Task: estimate the r2SCAN ΔSCF on HSE06 geometries result for an Al atom (bonded to 4 O at 1.70 to 1.80 Å; 1.8 Å from the defect's centre; 3.3 Å into the amorphous Al2O3 from the interface) at an O vacancy (charge +2; 5.1 Å into the amorphous Al2O3 from the interface) in a stack of amorphous Al2O3 on amorphous InGaZn4O7 (remark: atoms' shifts narrowly missed their lab check; one small model of the interface; includes a wider rearrangement of the stack; the frozen core made Al's shifts 12% off in test molecules).
Answer: Al 2p core-level shift (CLS) referenced to the same atom in the defect-free cell 1.09 eV

Q: What does rev-vdW-DF2//r2SCAN+rVV10 give for the reaction MoF6 → MoF5* + F* at a full inhibitor layer of (dimethylamino)trimethylsilane (bound by SiMe3(NMe2) + H* → SiC3H9* + C2H7N; 2.8 per nm²), less one molecule per cell, on amorphous SiO2 with 4.1 OH per 100 Å² of surface (1.45 nm² supercell) (remark: not checked against measurements; an unconfirmed saddle; one patch of a glass that a learned potential made; the slab has a lower form)?
A: The transition-state energy relative to the separated reactants is 0.42 eV and the surface reaction barrier starting from the adsorbed state is 0.74 eV.

Q: What does r2SCAN+rVV10 give for a full inhibitor layer of diethyl sulfide (bound by Et2S → C2H5S* + C2H5*) on clean Mo(110) (1.54 nm² supercell, coverage of 2.6 molecules/nm²)?
A: The mean d_S-Mo at the adsorbate-surface interface is 2.44 Å, the mean qB of the largest adsorbed fragment of each molecule is -0.67 e and the dipole moment change per cell with respect to the uninhibited surface (positive end outward = positive) is 1.77 e Å.

Task: estimate the rev-vdW-DF2//r2SCAN+rVV10 result for the etch step *Ir + *OH + HF(g) → *Ir-F + H2O(g) (HF turning OH into H2O; once the site has reacted with 1 HF) on Ir(111), with a quarter layer of O in fcc hollows (2×2) (1.02 nm² cell) (remark: not checked against measurements; no saddle was found).
Answer: maximum energy climb along the path through desorption, from any state to a later one 1.24 eV